β-Si3N4(0001) slab with 6.0 NH2 and 6.0 NH surface sites per nm², reaction N-SiH3* + NH2 → N-SiH2* + NH3 (hydrogen abstraction by a radical; following N-H* + SiH3(NiPr2) → N-SiH3* + HNiPr2; the grafted Si is bonded to one NH of the surface), 1.50 nm² cell / HSE06-D3(BJ)//r²SCAN+rVV10 with a CCSD(T) cluster correction (remark: not checked against measurements) / net energy change from isolated reactants to isolated products: -0.82 eV / E(adsorbed products before desorption) − E(separated reactants): -0.99 eV / desorption energy of the gas-phase product: 0.16 eV
regular In-O bond near the a-Al2O3/a-In3GaZn2O8 interface, 1.7 Å into the amorphous In3GaZn2O8 from interface 1, total charge 0, reaction: among the atoms of In-O + HF, a step that breaks In-O, Zn-O, O-Al and O-H and forms Ga-F, In-O, In-O and O-H / HISS + transition-state theory with a kT/h prefactor (remark: one path at one site in one model; a more direct path may be much lower; not checked against measurements) / log10(kf/s⁻¹) with zero-point energy correction at 125 °C: 6.2 / log10(kf/s⁻¹) with zero-point energy correction at 400 °C: 9.2 / log10(k_reverse [s⁻¹]) at 125 °C, incl. ZPE: -6.3 / log10(k_reverse [s⁻¹]) at 400 °C, incl. ZPE: 1.8
O-site vacancy in a stack of orthorhombic Hf0.5Zr0.5O2 between two TiN(111) contacts with O added at an areal density of 5.6 nm⁻², 6.7 Å from the electrode's outer plane at interface 2, in the orthorhombic Hf0.5Zr0.5O2, at a site bonded to 2 Hf + 2 Zr, 6.3×10¹³ per cm² / DFT-HSE06 (remark: one site in one model; includes a false magnetism of the electrode) / charge state q(EF = EF,electrode): 0.00 e / Bader charge transfer from defect to electrode, in electrons gained by the electrode: 0.01 / distance between the closest Hf and Zr atoms across the vacancy: 3.37 Å
amorphous SiO2 after drying, with 1.4 free OH/nm² and exposed, strained Si centers, Br atom (bonded to Si of the surface; accepting an H bond from O) of reacted HfBr4 (split into Br3Hf (on O and Si) and Br (on Si)), coverage 0.69 per nm² / PBEsol ΔSCF on r²SCAN+rVV10 geometries (remark: not checked against measurements; one small patch, and a learned potential made the glass; the surface is metastable, as it has a lower form; other products may be lower) / Br 3d5/2 binding energy shift relative to Br bonded to Hf in gas-phase HfBr4: -0.30 eV
Au6 cluster on Ag(111), lowest flat-lying form / r²SCAN+rVV10 / minimum intra-cluster Au-Au bond length: 2.75 Å / shortest adsorbate–Ag(surface) distance: 2.72 Å / cluster charge by Bader (QTAIM) partitioning: -1.01 e / net spin magnetization of the cluster by Hirshfeld partitioning: 0.0 μ_B / metal–support adhesion energy of the whole cluster, with the free cluster held in its adsorbed shape (positive if bound): 8.13 eV
isolated system of one neutral carbon atom and one neutral lead atom, lowest electronic state found, positive if the Pb end is positive / scalar-relativistic r²SCAN / dipole moment at a separation of 0.5 Å: -2.30 D / dipole moment at a separation of 0.6 Å: -1.43 D / dipole moment at a separation of 0.7 Å: -1.02 D / dipole moment at a separation of 0.8 Å: -0.51 D / dipole moment at a separation of 0.9 Å: 0.15 D / dipole moment at a separation of 1 Å: 0.85 D
Ru(0001) (clean surface), reaction Hf(NMe2)4 → C8H23HfN4* + H* (by C-H scission; Hf(NMe2)4 = tetrakis(dimethylamido)hafnium) at a full inhibitor layer of acetylacetone (enol) (bound by Hacac → C5H7O2* + ½ H2; 2.5 per nm²), 1.57 nm² cell, gas at 10 Pa / transition-state theory on rev-vdW-DF2//r²SCAN+rVV10 (remark: not checked against measurements; the inhibitors move aside, over an unknown barrier; with estimated vibrations) / log10[k(250 °C)/s⁻¹] for the adsorbed precursor state reacting: -0.6
polar orthorhombic Hf0.5Zr0.5O2 with Te substituting for 12.5% of the cations, stress-free, one quasi-random Hf14Zr14Te4O64 cell, uniform polarization reversal with oxygen crossing the cation planes, through Pbcm / DFT-PBEsol (remark: the same calculation in r2SCAN+rVV10 missed its lab check; real films switch at far lower fields) / forward intrinsic coercive field (maximum-slope estimate from the switching path): 17.7 MV/cm / backward intrinsic coercive field (maximum-slope estimate from the switching path): 18.3 MV/cm